{"formula": "amorphous SiO2 surface bearing 4.1 OH per square nanometre", "case": "etch step (*O)2SiF(OH) + HF(g) + NH3(g) → (*O)SiF2(OH) + *OH + NH3(g) (HF breaking the Si-O back bond, with NH3 as the proton's relay), initial first coordination shell of one Si: F at 1.59 Å and O at 1.59, 1.61, 1.63 Å, in-plane cell area 1.45 nm²", "xc": "r2SCAN+rVV10", "remark": "one patch of a glass that a learned potential made; one site of one small amorphous model; the reference surface relaxed to a lower form; the surface is metastable, as it has a lower form", "zero-point correction to the activation barrier (from the adsorbed state) [eV]": -0.02, "zero-point correction to the transition-state energy (relative to the separated reactants) [eV]": 0.13, "zero-point correction to the co-adsorption energy of both molecules before reaction [eV]": 0.15, "zero-point correction to the reaction energy (from the separated reactants to the separated products) [eV]": 0.08}
{"formula": "(111)-oriented silicon with H termination (1 H per surface Si)", "case": "reaction Si-H* + AlMe3 → Si-AlMe2* + CH4 (ligand exchange on a hydrogen-ended surface), periodic cell with a 1.15 nm² cross section", "xc": "r2SCAN+rVV10", "zero-point correction to the activation barrier (from the adsorbed state) [eV]": 0.01, "zero-point correction to the transition-state energy (relative to the separated reactants) [eV]": 0.04, "zero-point correction to the adsorption energy before reaction [eV]": 0.02, "zero-point correction to the reaction energy (from the separated reactants to the separated products) [eV]": 0.09}